First-principles data

Task: estimate the r2SCAN+rVV10 result for C14H20N4S in P21.
Answer: electron band mass 9.60 m0

Q: What does r2SCAN+U+rVV10 give for TlCdFe2Cl8 in P1?
A: The zz component of the Tl electric-field-gradient tensor in its principal axis system is -9.78 ×10²¹ V/m², the thallium electric field gradient (EFG) asymmetry parameter is 0.27, the zz component of the Cd electric-field-gradient tensor in its principal axis system is -2.98 ×10²¹ V/m² and the cadmium electric field gradient (EFG) asymmetry parameter is 0.22.

Task: estimate the HSE result for LaGaBi2 in P6/mmm.
Answer: computed energy gap including spin-orbit interaction 0.00 eV

Task: estimate the r2SCAN+rVV10 result for Sr2AuAs2 in C2/m.
Answer: 450 nm reflectance 41 %, 550 nm reflectance 38 %, 633 nm reflectance 39 % and 650 nm reflectance 39 %

Task: estimate the r²SCAN result for gadolinium sesquicarbide in I-43d.
Answer: free-carrier plasma frequency 1.26 eV, root mean square (RMS) electron velocity on the Fermi surface 2.77 ×10⁵ m/s and λ × ρ_0 91.3 ×10⁻¹⁶ Ω m²

Q: What does r²SCAN give for LaNi4Al in Cmmm?
A: The shortest Ni–Al bond length is 2.47 angstrom and the shortest La–Ni bond length is 2.80 angstrom.

Task: estimate the r²SCAN result for Mg3NiRh2Sn3 in P-62m.
Answer: ΔH_f -0.4 eV per atom

Q: What does r2SCAN+rVV10 give for K2Y2NpS6 in C2/m?
A: The zz component of the K electric-field-gradient tensor in its principal axis system is -1.58 ×10²¹ V/m², the potassium electric field gradient (EFG) asymmetry parameter is 0.07, the unsigned quadrupole coupling constant (QCC) of K is 2.30 MHz, the highest K NQR frequency is 1.15 MHz, the zz component of the Y electric-field-gradient tensor in its principal axis system is 2.48 ×10²¹ V/m² and the yttrium electric field gradient (EFG) asymmetry parameter is 0.18.

Task: estimate the r2SCAN+rVV10 result for Ca2ZnSb2 in Cmc21.
Answer: band-gap shift per unit pressure -173 meV/GPa, computed derivative of the band gap with respect to ln V 6.05 eV, computed derivative of the smallest direct gap with respect to ln V 4.94 eV and inverse volume compressibility 35.1 GPa

Q: What does HSE give for K2ReO3 in P63/mcm?
A: The computed minimum direct energy gap is 3.39 eV, the computed energy gap including spin-orbit interaction is 3.09 eV and the computed minimum direct band gap with spin-orbit coupling is 3.10 eV.

Task: estimate the r²SCAN result for YCo4Si6 in I-42m.
Answer: (ρλ)_max (worst transport axis) 52.9 ×10⁻¹⁶ Ω m²

Task: estimate the r²SCAN result for VCoNi2 in Amm2.
Answer: largest on-site spin moment (sphere-integrated) 1.34 μ_B and energy difference E_non-AM − E_AM between the most stable non-altermagnetic and altermagnetic orders -41 meV per magnetic atom

Q: What does r²SCAN give for LaPd2Sn2 in C2/m?
A: The ⟨q_Bader⟩(La) is 1.61 e, the ⟨q_Bader⟩(Pd) is -0.81 e and the ⟨q_Bader⟩(Sn) is 0.00 e.

Task: estimate the r²SCAN result for ZrCo4Au in F-43m.
Answer: normalized volume derivative of the magnetic moment, (V/M)(dM/dV) 0.95 and inverse volume compressibility 179 GPa

Q: What does r²SCAN give for Ca2InSbO6 in C2/m?
A: The band-gap shift per unit pressure is 64.1 meV/GPa, the computed derivative of the band gap with respect to ln V is -10.1 eV, the computed derivative of the smallest direct gap with respect to ln V is -8.76 eV and the inverse volume compressibility is 158 GPa.

Task: estimate the r²SCAN result for Sr3In2Ge in Cmcm.
Answer: unscreened plasma energy of the conduction electrons 2.46 eV, unscreened plasma energy (minimum over polarisation directions) 0.98 eV, lowest plasmon energy ħω_pl 10.90 eV, total solar absorptance of an opaque surface 53 %, daylight transmission at 10 nm thickness 28 % and width of the hyperbolic region 0.54 eV

Q: What does r²SCAN give for CaHfTeO6 in P-31c?
A: The energy separation between the two highest valence bands is 0.00 eV.

Q: What does r²SCAN give for NiRh2Zn3 in P-3m1?
A: The colour parameter L* is 80, the CIELAB a* (+ red, − green) is 0.00, the CIELAB b* is 3 and the C*_ab is 3.

Q: What does GW (G0W0@r2SCAN) give for ZnPdF5 in C2/c?
A: The computed E_gap is 2.4 eV.

Task: estimate the r2SCAN+rVV10 result for La8Ir3AsTe4 in R-3m.
Answer: 4s orbital population per As atom (occupied states) 1.5, occupied As 4s band centre relative to E_F -10.46 eV, 4p orbital population per As atom (occupied states) 3.8, occupied As 4p band centre relative to E_F -2.47 eV, 5s orbital population per Te atom (occupied states) 1.6 and occupied Te 5s band centre relative to E_F -11.48 eV

Task: estimate the r2SCAN+rVV10 result for C26H36N2O4 in P-1.
Answer: elastic constant C44 13.3 GPa, elastic constant C55 4.5 GPa, elastic constant C66 10.0 GPa, elastic constant C14 -5.0 GPa, elastic constant C15 3.2 GPa and elastic constant C16 -2.9 GPa

Q: What does r2SCAN+rVV10 give for MnNpSe4 in P2/m?
A: The magnetic moment is 1.0 μB/atom.

Task: estimate the r²SCAN result for Au2PbBi in Amm2.
Answer: 5d orbital population per Au atom (occupied states) 9.7, occupied Au 5d band centre relative to E_F -4.61 eV, 6s orbital population per Pb atom (occupied states) 1.9, occupied Pb 6s band centre relative to E_F -8.23 eV, 6p orbital population per Pb atom (occupied states) 2.3 and occupied Pb 6p band centre relative to E_F -3.27 eV

Task: estimate the r2SCAN+rVV10 result for C12H17NO6 in P21.
Answer: computed minimum direct energy gap 4.62 eV

Task: estimate the r2SCAN+U result for RbU(PO4)2 in P-3m1.
Answer: cell volume per atom 18 A^3/atom

Task: estimate the r2SCAN+rVV10 result for C5H4IN2O2Rh in P21/c.
Answer: zz component of the Rh electric-field-gradient tensor in its principal axis system 2.70 ×10²¹ V/m², rhodium electric field gradient (EFG) asymmetry parameter 0.77, zz component of the I electric-field-gradient tensor in its principal axis system 45.3 ×10²¹ V/m², iodine electric field gradient (EFG) asymmetry parameter 0.10, unsigned quadrupole coupling constant (QCC) of I 754 MHz and highest I NQR frequency 226 MHz

Task: estimate the r²SCAN result for Ca(AsF6)F in P-1.
Answer: cell volume per atom 13 A^3/atom

Q: What does r²SCAN give for NiAl2Si2 in Immm?
A: The free-carrier plasma frequency is 6.66 eV, the root mean square (RMS) electron velocity on the Fermi surface is 10.9 ×10⁵ m/s, the λ × ρ_0 is 12.4 ×10⁻¹⁶ Ω m², the minimum plasma frequency is 5.01 eV, the maximum plasma frequency is 7.63 eV and the ρλ product along the best axis is 9.71 ×10⁻¹⁶ Ω m².

Task: estimate the r²SCAN result for Sr3Mn2N4 in Pnna.
Answer: Pugh's ratio B/G 2.00, longitudinal acoustic velocity 5.39 km s⁻¹, speed of sound (transverse waves) 2.95 km s⁻¹, mean sound speed 3.29 km s⁻¹, Debye temp. 392 K and minimum lattice thermal conductivity κ_min 1.0 W/mK

Q: What does r2SCAN+rVV10 give for C2H6N10 in P-1?
A: The energy above the ground-state hull is 287 meV per atom, the cohesive energy (E_coh) is 4.21 eV per atom and the density ρ is 1.70 g/cc.

Q: What does r2SCAN shifted to the HSE06 gap give for K2CeSi3O9 in P63/m?
A: The energy at which direct absorption first reaches 1 per micrometre is 4.29 eV, the computed optical absorption onset relative to E_g is 0.22 eV, the energy at which direct absorption first reaches 10 per micrometre is 4.40 eV, the direct absorption coefficient at 589 nm is 0.00 per μm and the η_max of an ideal 0.5 μm thick solar cell (direct transitions only) is 0.0 %.

Q: What does r2SCAN+U give for CuPdP2O7 in C2?
A: The ⟨q_Bader⟩(Cu) is 1.38 e, the ⟨q_Bader⟩(Pd) is 1.06 e, the ⟨q_Bader⟩(P) is 3.89 e and the ⟨q_Bader⟩(O) is -1.46 e.